Simulation summary

With B3LYP-D4/C-PCM with no outer waters, we obtain for aqueous [CdF2(H2O)4] (distorted octahedral, singlet) a harmonic wavenumber of the highest-frequency mode of 3831 cm^-1. Calculations on [Ni(C3H5O3)(H2O)4]+ in aqueous media (octahedral, triplet, ligand bound by 1 alcohol OH and 1 carboxyl O, protonated at coordinated alcohol O; ligand, in any protonation state: L-lactate) with B3LYP-D4/C-PCM with no outer waters yield a harmonic wavenumber of the highest-frequency mode of 3826 cm^-1. With B3LYP-D4/C-PCM with no outer waters, we obtain for aqueous [CuBr(H2O)3] (distorted tetrahedral, singlet) a harmonic wavenumber of the highest-frequency mode of 3838 cm^-1. With B3LYP-D4/C-PCM with no outer waters, we obtain for [Ru(C2H6O7P2)(H2O)4]+ in aqueous media (octahedral, doublet, ligand bound by 2 phosphoryl O, protonated at alcohol O and phosphoryl O ×2; ligand, in any protonation state: 1-hydroxyethane-1,1-diphosphonate) a harmonic wavenumber of the highest-frequency mode of 3786 cm^-1.